Simulation summary

At the r2SCAN+rVV10 level, a surface Ir atom (bonded to 9 Ir, and to C of the adsorbate; 0.1 Å above the adsorbate-free surface's top heavy atom) beside intact adsorbed pyridine on pristine iridium (111) substrate (at a coverage of 0.98/nm²) shows a d_min(Ir–Ir) of 2.70 angstrom, a longest Ir–Ir bond length of 2.77 angstrom and an Ir–C(ads) bond length of 2.17 angstrom.